DFT results

monoclinic ZrO2 in P21/c, at 12 GPa / PBEsol / longest O–X distance (X = first-shell neighbor): 2.196 Å / relative volume variation: -7.680 %